{"formula": "TiMoS4", "sg": "Cm, no. 8", "xc": "rev-vdW-DF2", "DOS within ~0.4 eV of EF [states/eV per atom]": 0.300}
{"formula": "FeMn", "sg": "Pm-3m, no. 221", "xc": "WC", "DOS within ~0.4 eV of EF [states/eV per atom]": 1.225, "spin polarization ratio near the Fermi energy [%]": 56.04, "largest single-site spin moment (m_max) [μB]": 1.611}
{"formula": "HfZr2N3", "sg": "C2/m, no. 12", "case": "oxygen incorporated on the nitrogen sublattice (ON) (site 1 of 2), 5.56% O", "xc": "PBE", "DOS within ~0.4 eV of EF [states/eV per atom]": 0.321}
{"formula": "TiTa2NbC4", "sg": "P2/m, no. 10", "case": "boron incorporated on the carbon sublattice (BC) (next to 1 Nb, 3 Ta and 2 Ti), 25% B", "xc": "r2SCAN", "DOS within ~0.4 eV of EF [states/eV per atom]": 0.293}
{"formula": "NbWSSe3", "sg": "P3m1, no. 156", "case": "phosphorus incorporated on the sulfur sublattice (PS), 1 in 4", "xc": "PBE+D3(BJ)", "DOS within ~0.4 eV of EF [states/eV per atom]": 0.479}
{"formula": "ordered Sn0.5Ge0.5", "sg": "Imm2, no. 44", "case": "arsenic incorporated on the germanium sublattice (AsGe) (site 3 of 5), 1 in 15", "xc": "r2SCAN+rVV10", "DOS within ~0.4 eV of EF [states/eV per atom]": 0.132}
{"formula": "Mg3CuO4", "sg": "Pm-3m", "case": "neutral O vacancy (next to 6 Mg), 32-atom cell", "xc": "SCAN", "DOS within ~0.4 eV of EF [states/eV per atom]": 0.261}
{"formula": "AlNbN2", "sg": "R-3m, no. 166", "xc": "PW91", "DOS within ~0.4 eV of EF [states/eV per atom]": 0.230}
{"formula": "PdSb2", "sg": "Pa-3", "case": "neutral Sb-on-Pd antisite, 24-atom cell", "xc": "PBEsol", "DOS within ~0.4 eV of EF [states/eV per atom]": 0.383}
{"formula": "Co3NiSi8", "sg": "Fmmm, no. 69", "case": "ruthenium incorporated on the cobalt sublattice (RuCo) (site 2 of 2), 1 in 6", "xc": "PBEsol", "DOS within ~0.4 eV of EF [states/eV per atom]": 0.317}
{"formula": "VWMo2Si8", "sg": "I-4m2", "case": "neutral Si vacancy (next to 3 Mo, 5 Si and 2 W), 24-atom cell", "xc": "PBE", "DOS within ~0.4 eV of EF [states/eV per atom]": 0.434}
{"formula": "(11-20)-oriented NiAs-type chromium monoantimonide surface", "case": "8.0 Å film", "xc": "PBE", "DOS within ~0.4 eV of EF [states/eV per atom]": 0.608, "spin polarization ratio near the Fermi energy [%]": 43.72, "largest single-site spin moment (m_max) [μB]": 3.238}
{"formula": "Mo3Al3Si2Ge", "sg": "C2, no. 5", "xc": "r2SCAN", "DOS within ~0.4 eV of EF [states/eV per atom]": 0.431, "ΔE_mix vs. P3212 MoAlGe and P3212 MoAlSi [meV atom⁻¹]": 3.018}
{"formula": "vacancy-ordered double perovskite caesium hexachloromolybdate(IV)", "sg": "Fm-3m, no. 225", "case": "neutral chlorine interstitial (Cl_i), 36-atom cell", "xc": "PBE", "remark": "doubtful", "DOS within ~0.4 eV of EF [states/eV per atom]": 0.397, "spin polarization ratio near the Fermi energy [%]": 95.75}
{"formula": "A15 Ti3Ir", "case": "palladium incorporated on the iridium sublattice (PdIr), 1 in 8", "xc": "PBE", "DOS within ~0.4 eV of EF [states/eV per atom]": 1.331}
{"formula": "Hf2TiIrSi4", "sg": "Pm, no. 6", "case": "zirconium incorporated on the hafnium sublattice (ZrHf) (site 1 of 2), 25% Zr", "xc": "LDA", "DOS within ~0.4 eV of EF [states/eV per atom]": 0.485}
{"formula": "Pt10In2AsP", "sg": "Pmmm", "case": "Ga substituting for Pt (site 5 of 5), 10% Ga", "xc": "PBE", "DOS within ~0.4 eV of EF [states/eV per atom]": 0.333}
{"formula": "BeGeAs2", "sg": "P3m1, no. 156", "xc": "PBE", "DOS within ~0.4 eV of EF [states/eV per atom]": 0.060}
{"formula": "TiZrCN", "sg": "P4mm, no. 99", "case": "boron incorporated on the carbon sublattice (BC) (next to 5 Ti and 1 Zr), 1 in 8", "xc": "LDA", "DOS within ~0.4 eV of EF [states/eV per atom]": 0.248}
{"formula": "Sn3Ge2Si", "sg": "P3m1", "xc": "PBEsol", "DOS within ~0.4 eV of EF [states/eV per atom]": 0.130}
{"formula": "B2 TiOs", "sg": "Pm-3m", "case": "Au substituting for Os, 1 in 16", "xc": "r2SCAN", "DOS within ~0.4 eV of EF [states/eV per atom]": 0.315}
{"formula": "Ba2TiNbO6", "sg": "Cmmm, no. 65", "xc": "r2SCAN", "DOS within ~0.4 eV of EF [states/eV per atom]": 0.225}
{"formula": "rhenium ditelluride", "sg": "Pa-3, no. 205", "xc": "PBE", "remark": "doubtful", "DOS within ~0.4 eV of EF [states/eV per atom]": 0.974}
{"formula": "α-SnO", "sg": "P4/nmm", "case": "under +1.2% of biaxial strain in the (001) plane", "xc": "LDA", "DOS within ~0.4 eV of EF [states/eV per atom]": 0.032}